Calculated properties

Compound & System & Method & Remark & log10 of the rate constant from the adsorbed state in s⁻¹ at 250 °C \\
\hline
amorphous HfO2 with 6.7 OH per nm², carrying the product of O-H* + MoOF4 → O-MoOF3* + HF & reaction MoOF3* + H2 → MoHF3(OH)*, 1.19 nm² cell, gas at 10 Pa & transition-state theory on optB88-vdW//r2SCAN+rVV10 & not checked against measurements; one patch of a glass that a learned potential made; the precursor's own reaction is doubtful; with estimated vibrations & -7.0 \\